Computed values

Q: What does N12-SX give for Zn2Ge (space group Fm-3m)?
A: The calculated electronic band gap is 0.00 eV.

Q: What does HSE12s give for Y3ZnHgIn (space group I4/mmm)?
A: The calculated electronic band gap is 0.00 eV.